DFT results

Task: estimate the r2SCAN result for ordered Sr0.5Ca0.5O [P-3m1] (P-3m1 configuration, 12% heteroatomic pairs).
Answer: energy difference ΔE with respect to the P-3m1 arrangement having 25% dissimilar-atom pairs 0.546 meV atom⁻¹

Task: estimate the PET-MAD-S 1.6 (machine-learned potential) result for TlAg2RbSe2 [Pmma].
Answer: energy difference ΔE with respect to the P-3m1 arrangement having 25% dissimilar-atom pairs 15.59 meV atom⁻¹

Q: What does HSE06 give for RbTlAg2Te2 [Pnnm] (P2/m order with 75% unlike pairs) (remark: doubtful: a label or description may not fit the structure that was computed)?
A: The energy difference ΔE with respect to the P-3m1 arrangement having 25% dissimilar-atom pairs is 8.040 meV atom⁻¹.